{"formula": "ordered Si0.75Sn0.25", "sg": "P-4m2, No. 115", "xc": "GFN1-xTB (tight binding)", "lowest optical phonon at the zone centre (negative if imaginary) [cm⁻¹]": 73.47}
{"formula": "SnSi2O6", "sg": "C222", "case": "-1.5% biaxial strain in the (100) plane", "xc": "PBE", "mean electron mass [m_e]": 0.64}
{"formula": "Cu2CoSe3", "sg": "P-6m2", "xc": "MACE-MPA-0 (machine-learned potential)", "energy of formation [eV/atom]": -0.05}
{"formula": "zirconium platinum sulfide (ZrPtS4)", "case": "2D sheet", "xc": "PBE", "lowest optical phonon at the zone centre (negative if imaginary) [cm⁻¹]": -119.5}
{"formula": "ScCu2InO4", "sg": "P-3m1", "case": "+2% uniaxial strain along [1-100], other dimensions held", "xc": "GLLB-SC", "remark": "doubtful", "hole mass (harmonic mean over directions) [m_e]": 3.596}
{"formula": "ordered PtIrGe0.5Si1.5", "sg": "Pm, No. 6", "xc": "PBE", "density of states within about 0.2 eV of the Fermi level [states/eV per atom]": 0.137}
{"formula": "Ba2AgAuBi2 intermetallic", "sg": "P-6m2, No. 187", "xc": "LDA", "bulk modulus [GPa]": 47}
{"formula": "scandium telluride (Sc2Te3)", "case": "2D sheet", "xc": "PBE", "ionization energy [eV]": 5.32}
{"formula": "ordered KCd0.5Hg0.5Cl3", "sg": "P4/mmm, No. 123", "case": "under 3 GPa pressure", "xc": "r2SCAN+rVV10", "calculated smallest direct gap [eV]": 2.560}
{"formula": "titanium niobium selenide (TiNbSe4)", "sg": "P-4m2, No. 115", "xc": "PBE", "density [g/cm³]": 5.782, "mean distance to the nearest neighbour [Å]": 2.602, "lattice constant a [Å]": 4.483, "lattice constant c [Å]": 6.525, "mean distance from the Se site to its 2 nearest neighbours [Å]": 2.602}
{"formula": "Hg4CdTe5", "sg": "Imm2", "xc": "MACE-MPA-0+D3(BJ) (machine-learned potential)", "bulk modulus [GPa]": 39}
{"formula": "Al3As2Sb", "sg": "C222, No. 21", "xc": "LAK", "energy of formation [eV/atom]": -0.44}
{"formula": "ruthenium sulfide (RuS2)", "sg": "P4_2/mnm, No. 136", "xc": "WC+SOC", "calculated band gap [eV]": 0.00, "experimental value": "RuS2 (pyrite, Pa-3): band gap = 1.3 eV (indirect, approximate, optical absorption)"}
{"formula": "CuC6", "sg": "P6/mmm", "xc": "PBEsol", "calculated band gap [eV]": 0.00}
{"formula": "ordered Sc0.5In0.5N", "sg": "P3m1, No. 156", "case": "biaxially strained by -1.5% in the (0001) plane", "xc": "PBE", "calculated band gap [eV]": 1.43}
{"formula": "ZrMn2 intermetallic", "sg": "Fd-3m, No. 227", "case": "same cell size and shape as ZrZn2", "xc": "LDA (VWN)", "net moment [μB/atom]": 0.65}
{"formula": "WS3", "sg": "Pm-3m", "xc": "PBE", "energy of formation [eV/atom]": -0.01}
{"formula": "Pt4GeSi3", "sg": "Pm", "case": "+0.8% uniaxial strain along [010]", "xc": "PBEsol", "calculated band gap [eV]": 0.00}
{"formula": "alpha-Cd3TeO6", "xc": "HSE06@PBE", "calculated smallest direct gap [eV]": 2.220}
{"formula": "Bi3InS3Se3", "sg": "R3m, No. 160", "case": "biaxially strained by +2% in the (001) plane", "xc": "PBE0", "remark": "doubtful: the step to a band edge, which was taken from another method's bands, may not hold here", "calculated smallest direct gap [eV]": 1.418}
{"formula": "ordered Ga0.75Al0.25As0.25Sb0.75", "sg": "P3m1, No. 156", "case": "biaxially strained by +2% in the (10-10) plane", "xc": "PBE", "lattice constant c [Å]": 14.48, "density [g/cm³]": 4.784, "mean distance to the nearest neighbour [Å]": 2.630, "shortest distance from Sb to its first shell of neighbours [Å]": 2.671, "longest distance from Sb to its first shell of neighbours [Å]": 2.750, "strain normal to the (10-10) plane [%]": -1.083}
{"formula": "ordered CuGa0.5Al0.5O2", "sg": "C2/m, No. 12", "xc": "PBE", "energy of formation [eV/atom]": -1.69}
{"formula": "TiPBr", "sg": "P-6m2, No. 187", "case": "biaxially strained by -1.5% in the (0001) plane", "xc": "r2SCAN+rVV10", "calculated band gap [eV]": 0.16}
{"formula": "hafnium zirconium cobalt boride (HfZrCo6B)", "sg": "P4mm, No. 99", "xc": "PBE", "lattice constant a [Å]": 3.849, "lattice constant c [Å]": 7.343, "density [g/cm³]": 9.682, "mean distance to the nearest neighbour [Å]": 2.231, "shortest distance from B to its first shell of neighbours [Å]": 1.925, "longest distance from B to its first shell of neighbours [Å]": 1.977}